DFT results

## Y<sub>3</sub>Bi<sub>2</sub>Se (#164)
r2SCAN+rVV10 results
ε<sub>2</sub> at 0.5 eV excluding the intraband (Drude) term: 9.2
ε<sub>2</sub> at 0.75 eV excluding the intraband (Drude) term: 18
ε<sub>2</sub> at 1 eV excluding the intraband (Drude) term: 9.3
ε<sub>2</sub> at 1.25 eV excluding the intraband (Drude) term: 6.7
ε<sub>2</sub> at 1.5 eV excluding the intraband (Drude) term: 5.0
ε<sub>2</sub> at 2 eV excluding the intraband (Drude) term: 11

## La3Mg4 (I4/mmm)
DFT (r2SCAN) results
CIELAB lightness L*: 87
color coordinate a*: -2
CIELAB b*: 3
CIE 1976 a,b chroma: 4

## Cu8Se3S3 (R-3m)
DFT (r2SCAN) results
Cu 3d projected DOS at the Fermi level (states/eV per Cu atom): 0.20
Se 4p projected DOS at the Fermi level (states/eV per Se atom): 0.40
S 3p projected DOS at the Fermi level (states/eV per S atom): 0.20

## α-lithium ditellurite
r2SCAN + SOC results
spin-orbit-induced spin splitting in the valence band: 0.00 meV
VB spin-splitting coefficient α: 0.00 eV Å
conduction-band spin splitting Δ<sub>c</sub>: 0.00 meV
SOC-induced spin-splitting parameter α (conduction band): 0.00 eV Å

## Cs<sub>2</sub>CaMgP<sub>2</sub> (#115)
r2SCAN+rVV10 results
energy offset between the first and second valence bands: 0.00 eV

## Cu2InAlSeS3 (P1)
DFT (r2SCAN) results
elastic constant C<sub>11</sub>: 100 GPa
elastic constant C<sub>12</sub>: 62.3 GPa
elastic constant C<sub>13</sub>: 64.7 GPa
elastic constant C<sub>22</sub>: 101 GPa
elastic constant C<sub>23</sub>: 64.8 GPa
elastic constant C<sub>33</sub>: 102 GPa

## CaScGe<sub>2</sub> (#38)
DFT (r2SCAN) results
Ca 3d projected DOS at the Fermi level (states/eV per Ca atom): 0.45
Sc 3d projected DOS at the Fermi level (states/eV per Sc atom): 1.11
Ge 4s projected DOS at the Fermi level (states/eV per Ge atom): 0.013
Ge 4p projected DOS at the Fermi level (states/eV per Ge atom): 0.27

## Na2Y2UTe6 (C2/m, monoclinic)
r2SCAN+rVV10 results
abs(m<sub>spin</sub>) on U (SOC): 2.02 μB

## Ti3ZnB4 (Pmmm)
DFT (r2SCAN) results
CIELAB lightness L*: 76
color coordinate a*: 3
CIELAB b*: 2
CIE 1976 a,b chroma: 4

## VMn<sub>2</sub>NiP<sub>2</sub> (#26)
DFT (r2SCAN) results
rigidity modulus: 89.7 GPa
tensile modulus: 215 GPa
lateral contraction ratio ν: 0.20
density ρ: 6.37 g/cm3
B: 118 GPa
Ranganathan–Ostoja-Starzewski anisotropy index: 0.22

## LaHgGe (#12)
DFT (r2SCAN) results
4s-projected electron count per Ge site in the occupied bands: 1.4
centre of gravity of the occupied Ge 4s states with respect to the Fermi energy: -8.61 eV
4p-projected electron count per Ge site in the occupied bands: 2.8
centre of gravity of the occupied Ge 4p states with respect to the Fermi energy: -2.81 eV

## Mn<sub>2</sub>Fe<sub>4</sub>Al<sub>2</sub>C (#123)
DFT (r2SCAN) results
unscreened free-carrier plasma energy ħω_p: 4.08 eV
minimum principal-axis bare plasma energy ħω_p,min: 3.44 eV
first (lowest) plasmon energy: 17.40 eV
negative of the ratio of the real to the imaginary part of the permittivity at 633 nm: 0.09
solar absorptance of an opaque sample: 44 %
light transmittance τ<sub>v</sub> of a 10 nm layer: 25 %